Calculations on neutral Ge_Ni (12-fold site) in BaGe2Ni3 (P6_3/mmc) (36-atom simulation cell, with respect to the elemental phases) with SevenNet-0 (machine-learned potential) yield a defect formation energy of -0.09 eV.
Calculations on a neutral Se-on-Pb antisite in PbSe (P-3m1) (36-atom cell, Pb-rich) with LDA (remark: doubtful: the cell's symmetry or starting geometry may have kept it from a lower structure) yield a defect formation energy of 3.17 eV.
Calculations on neutral V_In (site 1 of 4) in Al3As3In4P4 (P1) (28-atom simulation cell, with respect to the elemental phases) with AM05 (remark: doubtful: it includes the strain energy of another functional's geometry) yield a defect formation energy of 3.73 eV.
Calculations on neutral V_Pb (next to 3 S) in Pb5S5TeZn (P1) (24-atom simulation cell, with respect to the elemental phases) with r²SCAN+rVV10 yield a defect formation energy of 2.58 eV.
With r²SCAN+D3(BJ), we obtain for neutral Sb_In (site 3 of 6) in As7Ga2In6Sb (Cm) (48-atom simulation cell, with respect to the elemental phases) (remark: doubtful: it includes the strain energy of another functional's geometry) a defect formation energy of 2.16 eV.
With r²SCAN, we obtain for neutral V_In in Al2GaInP4 (P222_1) (32-atom simulation cell, with respect to the elemental phases) a defect formation energy of 4.56 eV.
With r²SCAN, we obtain for a neutral Cu-on-Pd antisite in Pd4Cu5 (Immm) (27-atom cell, Cu-rich) a defect formation energy of -0.14 eV.
Calculations on neutral V_Ti (next to 2 Cu, 8 Ti and 2 Zn) in CuTi6Zn (P4/mmm) (32-atom simulation cell, with respect to the elemental phases) with r²SCAN yield a defect formation energy of 1.81 eV.
Calculations on neutral V_Pt in O3PtSr (Cmcm) (30-atom simulation cell, with respect to the elemental phases) with LDA (remark: doubtful: it includes the strain energy of another functional's geometry) yield a defect formation energy of 4.30 eV.
Calculations on neutral V_Ni (13-fold site) in BNi6Si2 (P31m) (27-atom simulation cell, with respect to the elemental phases) with GGA-PBEsol yield a defect formation energy of 1.19 eV.
With GGA-PBEsol, we obtain for neutral Si_Ge (site 12 of 13) in Ge13SiSn2 (P3m1) (48-atom simulation cell, with respect to the elemental phases) a defect formation energy of 0.11 eV.
Calculations on neutral B_Fe in B2FeRh5Ti2 (P4/mbm) (40-atom simulation cell, with respect to the elemental phases) with GGA-PBEsol yield a defect formation energy of -0.81 eV.
Calculations on neutral O_i in Ba2N2Zn (I4/mmm) (25-atom simulation cell, with respect to the elemental phases) with r²SCAN yield a defect formation energy of -1.59 eV.
Calculations on a neutral S vacancy (site 2 of 4) in a sheet of Sn2PtS4Se2 (27-atom cell, from the pure elements) with rev-vdW-DF2 (remark: doubtful: it includes the strain energy of another functional's geometry) yield a defect formation energy of 2.11 eV.
Calculations on neutral Cu_Au in AuCu4Zr (F-43m) (24-atom simulation cell, with respect to the elemental phases) with GGA-PBEsol yield a defect formation energy of 0.96 eV.
With GGA-PBEsol, we obtain for a neutral Al-on-Ag antisite (site 1 of 2) in AgAl (P21/m) (32-atom cell, Ag-rich) a defect formation energy of 0.63 eV.
With r²SCAN, we obtain for neutral V_Ba (site 1 of 3) in Ba3LaO12Ti4 (P4/mmm) (40-atom simulation cell, with respect to the elemental phases) (remark: doubtful: it includes the strain energy of another functional's geometry) a defect formation energy of 3.89 eV.
With GGA-PBEsol, we obtain for neutral Ga_Al (next to 2 P and 2 Sb) in Al2Ga3P4Sb (Imm2) (50-atom simulation cell, with respect to the elemental phases) a defect formation energy of 0.15 eV.
Calculations on a neutral Ga-on-Sn antisite in La5Ga2Sn (I4/mcm) (32-atom cell, from the pure elements) with SevenNet-0 (machine-learned potential) yield a defect formation energy of 0.86 eV.
With PET-MAD-S 1.6 (machine-learned potential), we obtain for neutral Ru_Ta in Ru5Ta (C2/c) (36-atom cell, Ru-rich growth conditions) a defect formation energy of 0.44 eV.
With HSE, we obtain for neutral V_Ti (site 1 of 2) in HfN4NbTi2 (P4mm) (32-atom simulation cell, with respect to the elemental phases) (remark: doubtful: it includes the strain energy of another functional's geometry) a defect formation energy of 2.57 eV.
With HSE, we obtain for neutral Sn_Se (next to 2 Mn, 1 Sn and 1 Zn) in MnSe4SnZn (Imma) (28-atom simulation cell, with respect to the elemental phases) (remark: doubtful: it includes the strain energy of another functional's geometry) a defect formation energy of 2.35 eV.
Calculations on neutral Ag_i in Ag2Ba5Sn (Fmmm) (32-atom simulation cell, with respect to the elemental phases) with WC (remark: doubtful: it includes the strain energy of another functional's geometry) yield a defect formation energy of 0.48 eV.
With BEEF-vdW, we obtain for neutral V_Hf (next to 6 N) in CHfNNb (P3m1) (32-atom simulation cell, with respect to the elemental phases) (remark: doubtful: it includes the strain energy of another functional's geometry) a defect formation energy of 3.42 eV.